formula & symmetry & case & method & remark & result \\
\hline
orthorhombic H3Na2Rb & #71 & under uniaxial strain of -0.75% in the [001] direction & HSE06 & - & lowest optical phonon at the zone centre (negative if imaginary) 74.35 cm⁻¹ \\
orthorhombic Mn2Mo & #69 & - & r2SCAN+rVV10 & doubtful & net magnetic moment 1.63 μB per atom \\
tetragonal Ca4SSe3 & #123 & - & PBEsol & - & volume 24.6 Å³ per atom \\
SC16 GaAs & Pa-3 & +2.25% biaxial strain in the (111) plane, other dimensions held & PBEsol+D3(BJ) & - & energy relative to the unstrained cell 10.87 meV/atom; mean in-plane stress, positive in tension 3.650 GPa \\